Calculated properties

r²SCAN gives H diffusion in bulk fcc Rh (remark: this method missed its lab check) a migration barrier of the interstitial H of 0.38 eV.